Computed values

| crystal | symmetry | case | functional | remark | result |
|---|---|---|---|---|---|
| CuAu2Ca2(100) surface | Immm, orthorhombic | 6.3 Å slab | PBEsol | - | work function 3.46 eV |
| Al2GaPSb2 | Imm2, orthorhombic | - | HSE06 | - | E_f -0.35 eV per atom |
| Ti3IrO | I4/mcm | neutral H interstitial, 30-atom cell | HISS | - | mean density of states in a window of roughly ±0.4 eV centred on EF 0.476 states/eV per atom |
| CsCl-type RuSi | Pm-3m, cubic | Sb substituting for Ru (SbRu), site fraction 1/16 | SCAN | - | mean density of states in a window of roughly ±0.4 eV centred on EF 0.239 states/eV per atom |
| LiNbO3-type TiZnO3 | - | W substituting for Zn (WZn), site fraction 1/8 | N12 | - | M_tot per cell 1.998 Bohr magnetons; highest spin magnetic moment among all atomic sites 0.962 Bohr magnetons |
| Cu3Ag | P4/mmm, tetragonal | - | HSE06 | doubtful | Fermi velocity averaged over the Fermi surface 12.88 10⁵ m/s |
| RuPdP | F-43m | Pt substituting for Pd, 1 in 8 | MS0 | doubtful: it includes the strain energy of another functional's geometry | energy of substitution -0.03 eV |
| Hf3S3Se2Te | - | neutral S vacancy in a sheet, 36-atom cell | HSE06 | - | calculated max. energy gap near EF 1.298 eV; highest spin magnetic moment among all atomic sites 0.000 Bohr magnetons |